Crystal	Space group	Functional	Second-largest principal plasma energy ħω_p as a fraction of the largest	Solar absorptance of a flat surface [%]	Visible light transmission (VLT) at 10 nm film thickness [%]	Plasmonic quality factor −ε_1/ε_2 at 633 nm	633 nm reflectivity [%]	Absolute reflectance anisotropy between polarizations at 633 nm [points]
Ba₂CuGa	R3m	r2SCAN	1	39	52	1.20	66	32
Pt₅HgP	P4/mmm	r2SCAN	1	37	17	0.11	62	5
CrB-type VB	-	r2SCAN	0.99	43	26	0.00	54	6
Mn₃Co₄Si	R3̄m	r2SCAN	1	48	22	0.00	40	0